Simulation summary

hydroxylated (101) face of α-cristobalite (SiO2) bearing 4.9 Q³ silanols per nm², etch step (*O)3SiF + HF(g) + iPrOH(g) → (*O)2SiF2 + *OH + CH3(CH(CH3)(OH))(g) (HF breaking the Si-O back bond, with iPrOH as the proton's relay), lateral cell size: 1.63 nm² by r2SCAN+rVV10 (remark: charges from the smooth valence density) → Bader charge of the reacting Si atom at the transition state 3.27 e, Bader charge of the reacting F atom at the transition state -0.85 e
a-Si3N4 with an areal density of 4.3 per nm² for NH2 and 4.3 per nm² for NH, reaction [C5HF6O2]* + MoCl5 → Cl* + [C5HF6O2]MoCl4 at a full inhibitor layer of hexafluoroacetylacetone (enol) (bound by Hhfac + NH2* → C5HO2F6* + NH3; 1.7 per nm²), 1.16 nm² periodic slab model by r2SCAN+rVV10 (remark: one patch of a glass that a learned potential made; the slab has a lower form) → Bader charge of the reacting Si atom at the transition state 3.02 e, Bader charge of the reacting O atom at the transition state -1.23 e, Bader charge of the reacting Mo atom at the transition state 2.12 e, Bader charge of the reacting Cl atom at the transition state -0.54 e